- glassy InGaZnO<sub>4</sub>, O atom (of a hydroxyl; neighbours Ga at 1.97 Å (which has 5 O), In at 2.15 Å (6 O); H at 0.975 Å; 0.98 Å from the defect) at interstitial H (charge -1; as a hydroxyl; nearest metals Zn at 2.2 Å, Zn at 2.3 Å, Ga at 2.4 Å, In at 2.7 Å and In at 3.0 Å): r²SCAN ΔSCF (remark: a learned potential made the glass; it may ionize in a larger cell; metals trap two of the electrons, and in HSE06 such forms are almost never as stable as charge +1; includes a lasting rearrangement of the glass; without the cell's charged background, about 0.2 eV higher per unit of positive charge) O 1s BE shift vs. mean O BE of the defect-free film 1.39 eV